Within DFT (r2SCAN), NiPd (Pmma) is found to have a states at the Fermi level of 1.01 per eV per atom.

Within DFT (r2SCAN), Sr₃AlSn₃ (C2/m) is found to have a states at the Fermi level of 0.25 per eV per atom.

Within DFT (r2SCAN), LaCuZn₃ (P6₃/mmc) is found to have a states at the Fermi level of 0.47 per eV per atom.

Within DFT (r2SCAN), Ni4Pt3 (R3) is found to have a states at the Fermi level of 1.13 per eV per atom.

MgPt₂Ag (I4/mmm) was studied in DFT (r2SCAN), where its states at the Fermi level equals 0.34 per eV per atom.

Within DFT (r2SCAN), RhPt₂Ge₃ (R3̄c) is found to have a states at the Fermi level of 0.40 per eV per atom.

Within DFT (r2SCAN), Ni3AuZn2 (P4/mmm) is found to have a states at the Fermi level of 0.40 per eV per atom.

Rb2Pa2PuSe6 (C2/m) was studied in r²SCAN+rVV10, where its states at the Fermi level equals 0.37 per eV per atom.

SrIn₅Ga₂ (Immm) was studied in DFT (r2SCAN), where its states at the Fermi level equals 0.34 per eV per atom.

HfZrB4 (Pmmm) was studied in DFT (r2SCAN), where its states at the Fermi level equals 0.092 per eV per atom.

Sr2AlGe (P21/m) was studied in DFT (r2SCAN), where its states at the Fermi level equals 0.53 per eV per atom.

YMg₂Al (P4/mmm) was studied in DFT (r2SCAN), where its states at the Fermi level equals 0.49 per eV per atom.

Within DFT (r2SCAN), Cu₅Au₆As (Immm) is found to have a states at the Fermi level of 0.28 per eV per atom.

Sc2PdSe (Cmcm) was studied in DFT (r2SCAN), where its states at the Fermi level equals 0.68 per eV per atom.

ZrFePd₆ (P4/mmm) was studied in DFT (r2SCAN), where its states at the Fermi level equals 0.30 per eV per atom.

YScGa₆ (P6̄m2) was studied in DFT (r2SCAN), where its states at the Fermi level equals 0.28 per eV per atom.

Within DFT (r2SCAN), TaNbGe (Pnma) is found to have a states at the Fermi level of 0.34 per eV per atom.

Ba2Mg3In (R-3m) was studied in DFT (r2SCAN), where its states at the Fermi level equals 0.80 per eV per atom.

TiFeAl₂ (F4̄3m) was studied in DFT (r2SCAN), where its states at the Fermi level equals 0.15 per eV per atom.

A15 V₃Pd was studied in DFT (r2SCAN), where its states at the Fermi level equals 0.87 per eV per atom.

La₂Ir₃AuSn₄ (P4̄m2) was studied in DFT (r2SCAN), where its states at the Fermi level equals 0.55 per eV per atom.

SmCu4Al8 (I4/mmm) was studied in DFT (r2SCAN), where its states at the Fermi level equals 0.24 per eV per atom.

Within r²SCAN+rVV10, Eu4Bi2O (I4/mmm) is found to have a states at the Fermi level of 0.073 per eV per atom.

La₃Au₄Zn₇ (C2/m) was studied in DFT (r2SCAN), where its states at the Fermi level equals 0.45 per eV per atom.

Within DFT (r2SCAN), Sc₃Rh₂Ga₄ (C2/m) is found to have a states at the Fermi level of 0.50 per eV per atom.

Sc₃N₂ (R3̄m) was studied in DFT (r2SCAN), where its states at the Fermi level equals 0.51 per eV per atom.

Sc₃RuAl₂ (P4/mmm) was studied in DFT (r2SCAN), where its states at the Fermi level equals 0.32 per eV per atom.

Within DFT (r2SCAN), Mg₃Ag₂Zn₉ (Immm) is found to have a states at the Fermi level of 0.29 per eV per atom.

Zr₆PdPt (I4/mmm) was studied in DFT (r2SCAN), where its states at the Fermi level equals 0.72 per eV per atom.

A15 Nb₃Ga was studied in DFT (r2SCAN), where its states at the Fermi level equals 1.55 per eV per atom.

Within DFT (r2SCAN), V2MoRh3 (P4/mmm) is found to have a states at the Fermi level of 0.91 per eV per atom.

HfTi₄Zn (P4/mmm) was studied in DFT (r2SCAN), where its states at the Fermi level equals 1.19 per eV per atom.